- polarite (Pd2PbBi), element: Pd: r2SCAN, with a core hole mean Pd 3d5/2 binding energy with a core hole 336.02 eV, range of the Pd 3d5/2 binding energies over the sites 0.12 eV